DFT results

| Formula | Symmetry | Case | Theory | Remark | Result |
|---|---|---|---|---|---|
| O vacancy near the interface of SiO2 on Si3N4 (model 2) | - | distance to interface 1 = 3.2 Å, in a-SiO2, Si coordination number 2 | DFT-r2SCAN | one site in one model; the same calculation in HSE06 missed its lab check | Hubbard U of the defect level, U_eff, with q = +1 as the middle charge state -1.28 eV; Hubbard U of the defect level, U_eff, with q = 0 as the middle charge state 4.51 eV; Hubbard U of the defect level, U_eff, with q = -1 as the middle charge state 1.00 eV |
| oxidative addition MoCl4(g) + GeH4(g) → MoH(GeH3)Cl4(g) | - | - | ωB97M-V//ωB97X-D3(BJ) | - | Eckart tunneling correction factor for the highest transition state on the singlet pathway at 100 °C 1; Eckart tunneling correction factor for the highest transition state on the singlet pathway at 200 °C 1; Eckart tunneling correction factor for the highest transition state on the singlet pathway at 300 °C 1; Eckart tunneling correction factor for the highest transition state on the singlet pathway at 400 °C 1 |
| Mg at the Σ11 (332)[1-10] STGB of Al (fcc) | - | boundary loaded with 0.89 solute atoms per nm² | RPBE | the same calculation in r2SCAN missed its lab check | ΔE_seg of the lowest-energy segregation site vs. the most stable bulk Al site (negative = favourable) -0.23 eV |
| B interstitial in a-NbN | - | relaxed from the largest voids, site-averaged | DFT-r2SCAN | not checked against measurements; a learned potential made the glass | solution energy relative to bulk B 0.33 eV |
| gas-phase dissociation Cr(CO)4(NCMe) → Cr(CO)4 + MeCN | - | NCMe: acetonitrile | ωB97M-V//ωB97X-D3(BJ) | not checked against measurements | BDE at 0 K 1.30 eV |
| hydroxylated monoclinic ZrO2(-111), with 4.5 bridging OH per nm² | - | ordered monolayer of the silanetriol C4H12O3Si (O-H* + R-Si(OH)3 → O-Si(OH)2R* + H2O, R = butyl), 4.51 molecules per nm², 2 per cell | r2SCAN+rVV10 on rev-vdW-DF2 geometries | not checked against measurements; the silanes aren't cross-linked; includes a rearrangement of the surface | monolayer formation energy per molecule from the uncoated substrate and the vapor (negative values favorable) -1.41 eV |
| clean Ru(0001) | - | band of the symmetric Ru-C stretch of CH2 bonded to C and three Ru (mixed with the skeletal bend at Ru bonded to C and 9 Ru; one mode per cell) at the reacting site before the step Et* → CH2=CH2* + H* (earlier: Et is adsorbed alone), A_cell = 1.0 nm² | rev-vdW-DF2 | not checked against measurements | surface-normal component of the infrared intensity per cell 0.2 km/mol |
| Ti2CN | I4_1/amd | vacancy-mediated Li diffusion, atomically ordered alloy, impurity substituting for titanium and paired with a vacant titanium site | optB86b-vdW on r2SCAN geometries | the same calculation in r2SCAN missed its lab check | Q at fixed vacancy concentration 3.89 eV |
| gas-phase protolysis Ti(CH3)2Cp2 + HCOOH → Ti(HCOO)(CH3)2Cp + CpH | - | - | ωB97M-V//ωB97X-D3(BJ) | this method missed its lab check on transition metals' reaction enthalpies | ΔrH(298 K) -5.9 kJ mol⁻¹; reaction Gibbs free energy (T = 100 °C, p = 1 bar) -14.7 kJ mol⁻¹; reaction Gibbs free energy (T = 200 °C, p = 1 bar) -17.1 kJ mol⁻¹; reaction Gibbs free energy (T = 300 °C, p = 1 bar) -19.5 kJ mol⁻¹; reaction Gibbs free energy (T = 400 °C, p = 1 bar) -21.9 kJ mol⁻¹ |
| amorphous indium-zinc oxide (2:1 In:Zn) | - | In atom (bonded to 5 O; 2.51 Å from the defect) at an O vacancy (charge +2; the missing O was bonded to 3 In and 1 Zn; nearest metals Zn at 2.1 Å, In at 2.4 Å, In at 2.5 Å, In at 3.0 Å and Zn at 3.7 Å) | DFT-r2SCAN | not checked against measurements; a learned potential made the glass; includes a lasting rearrangement of the glass; without the cell's charged background, about 0.2 eV higher per unit of positive charge; with the core hole its sign may differ | In 1s BE shift (initial state only) vs. mean In BE of the defect-free film 0.02 eV; initial-state In 1s core-level binding energy shift relative to the same atom in the defect-free structure 0.12 eV |
| reaction SiH4* + Cl* → SiH3* + HCl* on Ru/Si-terminated CsCl-type RuSi(110) precovered with 7.2 Cl per nm² | - | lateral cell area: 0.97 nm² | harmonic transition-state theory on RPBE//rev-vdW-DF2 | the surface itself rearranges; the layer rearranges into a higher form than its reference, and a lower one may exist | log10 of the forward rate constant in site⁻¹ s⁻¹ at 200 °C and unit coverages 5.5; log10 of the forward rate constant in site⁻¹ s⁻¹ at 300 °C and unit coverages 6.9; log10 of the forward rate constant in site⁻¹ s⁻¹ at 400 °C and unit coverages 7.9 |
| otherwise clean GaN(10-10) | - | reaction GaCl2* → GaCl* + Cl* (decomposition of an adsorbed fragment; the group's Cl moves to a surface N atom that is two bonds from its site, and its Ga atom bonds to a surface Ga atom that is three or more bonds from its site) at two bonded surface atoms (Ga-H and N-GaCl2), 1.32 nm² cell | HSE06-D3(BJ)//r2SCAN+rVV10 | r2SCAN+rVV10 missed its lab check on barriers; a higher saddle may lie on the way; a spin crossing wasn't calculated; the surface rearranged as it relaxed | activation energy Ea 3.06 eV; ΔE‡_rev 0.65 eV |
| monoclinic hafnia | P2_1/c | C_O–La_Hf, 4-fold Hf-coordinated O site, mean distance 2.20 Å, total magnetic moment 0 μB for q = -1 and 1 μB for q = -2, metastable configuration for q = -1 | DFT-r2SCAN | a lower electronic state was found; the host also self-traps holes; such energies were too low in their lab check | vertical emission energy for radiative hole capture at charge state -2 1.13 eV; vertical optical ionization energy, hole to the valence band, initial charge state -1 2.68 eV |
| amorphous InGaZnO4 surface carrying 6.9 × 10¹⁴ OH/cm² | - | band of the O-H stretch of OH bonded to Ga (one mode per cell) at the reacting site after the step O-SiH3* + H2O → O-SiH2(OH)* + H2 (earlier: SiH3(NiPr2) binds at O-H and loses NiPr2 as HNiPr2), A_cell = 1.2 nm² | DFT-PBEsol | one small patch, and a learned potential made the glass; the product may have lower forms | average bond length for the stretching mode 0.972 Å |
| hydroxylated α-cristobalite SiO2(101) (single silanols, 4.9 OH/nm²) | - | band of the O-H stretch of hydrogen-bonded OH bonded to Si (the lower in wavenumber of 2 such; one mode per cell) at the reacting site after the step O-H* + SiMe3(NEt2) → O-SiMe2(NEt2)* + CH4, A_cell = 1.6 nm² | rev-vdW-DF2 | the product may have lower forms | average bond length for the stretching mode 1.048 Å |
| one-layer MoS2 bearing 11.5 added O atoms per nm² | - | recoil ejection of SO2 from the surface, surface-normal impulse toward the vacuum on all of SO2, linked to the slab by 2 S–O bonds, its S located 3.55 Å below the uppermost atom, 1.40 nm² cell at 0 K | r2SCAN+rVV10 on r2SCAN geometries | not checked against measurements | energy cost of removing a neutral SO2 group with both fragment and surface held rigid 4.97 eV |
| the reaction SiHCl3* → SiCl3* + H* on Si-terminated NiSi2(111) precovered with 15.6 Si per nm² | - | 1.15 nm² cell | harmonic transition-state theory on RPBE//rev-vdW-DF2 | may be too fast, as any rise to the separated fragments isn't counted | log10 of the reactive uptake coefficient per gas-surface collision at T = 300 °C -14.1 |
| Ti3SiC2 | P63/mmc | Nb on Si's site | DFT-r2SCAN | - | Bader charge on Nb -0.09 e; Nb magnetic moment 0.08 Bohr magnetons; defect relaxation volume 5.5 Å^3; d_min(Nb-Ti) 2.75 Å; d_min(Nb-Si) 2.91 Å |
| MgZnSe2 | P-4m2 | point defect Sb_Mg, ordered alloy | DFT-HSE06 | a charge may not be stable | maximum stable charge state 3 e |
| wurtzite aluminum nitride | P6_3mc | Sc_Al–V_Al, μ_tot(q = -2) = 1 μB, μ_tot(q = -3) = 0 μB, q = -2 in a metastable atomic configuration | DD-r2SCAN | - | (2-/3-) defect level above the top of the valence band 3.33 eV; (2-/3-) defect level below the bottom of the conduction band 3.32 eV |
| F-containing Σ = 17 (530)[001] symmetrical tilt boundary in BCC Mo | - | boundary loaded with 1.15 solute atoms per nm² | DFT-PBEsol | the same calculation in r2SCAN missed its lab check | ΔE_seg of the lowest-energy segregation site vs. the most stable bulk Mo site (negative = favourable) -2.21 eV |
| Si32P4O74 supercell representing PSG with Si/P = 8 | - | reaction P-O + H2S → P-SH + H-O of one molecule with one P-O bond, at a typical P–O–P linkage of 132°, breaking bond 1.58 Å, target P bonded to 4 O, leaving O to 2 P | r2SCAN+rVV10 | the glass is a bond-switching model | ZPVE contribution to the reactant-complex energy (w.r.t. the infinitely separated molecule and glass) 0.10 eV; ZPE correction to ΔE_rxn (relative to the separated gas molecule and glass) 0.18 eV |
| (001)-(2×1) surface of Ge, clean away from the reaction site | - | reaction SiCl3* → SiCl2* + Cl* (decomposition of an adsorbed fragment; the group's Cl moves to a surface Ge atom that is two bonds from its site, and its Si atom bonds to a surface Ge atom that is two bonds from its site) at the two atoms of one dimer (Ge-SiCl3 and Ge-Cl), lateral cell area of 2.56 nm² | rev-vdW-DF2//r2SCAN+rVV10 | not checked against measurements | reaction energy to the product at the most stable site found 0.11 eV |
| α-bismuth telluride | - | point defect B_Te, Wyckoff position 6c, coordinated by 3 Bi and 2 Te at 3.36 Å on average | DD-RSH-CAM | - | shortest B–Te separation, defect charge +5 2.17 Å; off-center displacement of B (charge state +5) 4.17 Å; shortest B–Te separation, defect charge +4 2.17 Å; off-center displacement of B (charge state +4) 3.35 Å |